Calculations on Hf6MnAs2 [P-62m] with PBEsol+SOC yield a calculated band gap of 0.00 eV.